First-principles data

1. half-Heusler SnCoNb: the RPA on a second structure type (on r²SCAN's orbitals) ΔE_RPA (ZrBeSi-type phase − this phase) 245 meV/atom, absolute RPA energy difference relative to the ZrBeSi-type structure 245 meV/atom
2. CdCuP (F-43m): the RPA on a second structure type (on r²SCAN's orbitals) ΔE_RPA (ZrBeSi-type phase − this phase) -58 meV/atom